Simulation summary

formula & symmetry & method & remark & energy relative to the Pna21 structure [meV/atom] \\
\hline
rhombohedral Sc₂O₃ & R3m & rigid-ion Morse (force field) & - & 72.60 \\
rhombohedral MgSiP₂ & R3̄m & revPBE & doubtful: it includes the strain energy of another functional's geometry & 242.4 \\
rhombohedral MgSiN₂ & R3̄m & MS2 & doubtful: it includes the strain energy of another functional's geometry & 247.8 \\
α-quartz SiO₂ & - & r2SCAN & doubtful: it includes the strain energy of another functional's geometry & -5.14 \\
rhombohedral MgSiSb₂ & R3̄m & r2SCAN & doubtful: it includes the strain energy of another functional's geometry & 191.4 \\
rhombohedral ZnCl₂ & R3̄m & PET-OMat-S+D3(BJ) (machine-learned potential) & - & 28.34 \\
α-LiGaO₂ & R3̄m & LDA & - & -53.05 \\
LiInSe2 & P4/mmm & PET-OMAD-S (machine-learned potential) & - & 138.0 \\
rhombohedral Al₂O₃ & R3m & LAK & doubtful: it includes the strain energy of another functional's geometry & 82.72 \\